wurtzite AlN (space group P63mc), Ge on Al's site next to interstitial H, charge 0 by r²SCAN (remark: such values missed their lab check, which had only other elements) → initial-state EB(defective) − EB(pristine) for Al 2p, averaged over 2 atoms 2.2 Å from the defect center 0.05 eV, initial-state EB(defective) − EB(pristine) for Al 2p, averaged over 2 atoms 2.7 Å from the defect center 0.14 eV, initial-state EB(defective) − EB(pristine) for Al 2p, averaged over 2 atoms 3.3 Å from the defect center -0.01 eV, initial-state Al 2p core-level shift ΔEB with respect to the perfect crystal for the atom at 3.4 Å from the defect centre -0.01 eV, initial-state Al 2p core-level shift ΔEB with respect to the perfect crystal for the atom at 3.9 Å from the defect centre -0.15 eV, initial-state Al 2p core-level shift ΔEB with respect to the perfect crystal for the atom at 4.4 Å from the defect centre -0.18 eV
α-Al2O3 (space group R-3c), Sc on Al's site, charge 0 by r²SCAN (remark: such values missed their lab check, which had only other elements) → initial-state Al 2p core-level shift ΔEB with respect to the perfect crystal for the atom at 2.8 Å from the defect centre 0.00 eV, initial-state EB(defective) − EB(pristine) for Al 2p, averaged over 3 atoms 2.9 Å from the defect center 0.03 eV, initial-state EB(defective) − EB(pristine) for Al 2p, averaged over 2 atoms 3.2 Å from the defect center -0.03 eV, initial-state Al 2p core-level shift ΔEB with respect to the perfect crystal for the atom at 3.7 Å from the defect centre 0.05 eV